Calculated properties

PBEsol gives zinc incorporated on the gallium sublattice in ordered In0.5Ga0.5Te [I4/mcm] (1 in 8) a lattice constant a of 8.184 Å, a lattice constant c of 6.674 Å, a mean distance from the doped site to its 4 nearest neighbours of 2.673 Å and a change in volume per atom of -1.747 %.
r²SCAN gives Pd3Pt2NiSi3 [Amm2] a volume of 13.8 Å³ per atom.
LDA gives a two-dimensional crystal of MoTe2 a work function of 4.76 eV.
PBE predicts that the (10-10) surface of ordered Sn0.25Si0.75 [P-3m1] (10.5 Å film, hydrogen-capped) has an ionization energy of 4.26 eV.
PET-OMat-S (machine-learned potential) predicts that germanium incorporated on the aluminum sublattice in delafossite AlCuO2 [R-3m] (1 in 7) has a substitution energy of 5.04 eV.
HSE06 gives a two-dimensional crystal of herzenbergite (SnS) (1 layer) an ionization energy of 5.04 eV. In the lab, SnS (Pnma) shows an ionisation energy of 4.71 eV (single crystal, 300 K, XPS).
PBEsol gives a neutral nitrogen-site vacancy (site 3 of 6) in Al5InN6 [Cm] (36-atom cell, from the pure elements) a formation energy of 5.87 eV.
r2SCAN+rVV10 predicts that CuAu-type PtNi (remark: doubtful: the average over energy may be far from the value at the Fermi level itself, and can even change the other way) has a density of states within about 0.4 eV of the Fermi level of 1.018 states/eV per atom.
PBEsol predicts that niobium incorporated on the titanium sublattice in Ti2La2O7 pyrochlore (1 in 8) (remark: doubtful: the moment doesn't fit the electron count, so bands are partly filled on this k-mesh) has a net spin moment of the cell of 0.778 μB and a largest spin moment on one atom of 0.147 μB.
PBE predicts that the (010) surface of Mo2WNb [Cmm2] (4.5 Å film) has a surface energy of 2.69 J/m².
PBEsol predicts that tungsten incorporated on the niobium sublattice in Nb2O5 [Pbam] (1 in 8) has a substitution energy of 2.33 eV.
RPBE+D3 predicts that a neutral C vacancy in a sheet of GeC (32-atom cell) has a theoretical gap between filled and empty levels of 0.000 eV.